We ran HSE06 on AgPtCuAl (space group #47) and found that its lowest optical-branch frequency at the BZ center (negative for an imaginary mode) is 86.15 cm^-1.

When PdSe2Br6 (space group #2) (under 4 GPa pressure) is calculated with HSE06+D3, the lowest optical-branch frequency at the BZ center (negative for an imaginary mode) is 48.53 cm^-1.

When Y2HfTi3Ir4 (space group #21) (ε_[100] = -1.6%, uniaxial) is calculated with PBEsol, the lowest optical-branch frequency at the BZ center (negative for an imaginary mode) is 70.29 cm^-1.

We ran r2SCAN on MgZrIrIn (space group #216) and found that its lowest optical-branch frequency at the BZ center (negative for an imaginary mode) is 127.4 cm^-1, its one-third of the trace of the high-frequency dielectric tensor is 18.59, its n_avg (long-wavelength limit, mean over directions) is 4.312 and its birefringence (ne − no) is 0.000.

We ran PET-MAD-S 1.6 (machine-learned potential) on TiRu2P2 (space group #139) and found that its lowest optical-branch frequency at the BZ center (negative for an imaginary mode) is 100.7 cm^-1.

We ran r2SCAN on MgCdGe2P3As (space group #1) (ε_[010] = +3%, uniaxial) and found that its lowest optical-branch frequency at the BZ center (negative for an imaginary mode) is 74.64 cm^-1, its one-third of the trace of the high-frequency dielectric tensor is 10.10 and its n_avg (long-wavelength limit, mean over directions) is 3.178.

We ran r2SCAN on NaAg3ZrSe4 (space group P-43m) (-1% biaxial strain in the (111) plane) and found that its lowest optical-branch frequency at the BZ center (negative for an imaginary mode) is 33.38 cm^-1, its one-third of the trace of the high-frequency dielectric tensor is 5.255 and its n_avg (long-wavelength limit, mean over directions) is 2.292.

When Ir3Ga2Al (space group #123) (under biaxial strain of +0.75% in the (001) plane) is calculated with PBEsol, the lowest optical-branch frequency at the BZ center (negative for an imaginary mode) is 70.46 cm^-1.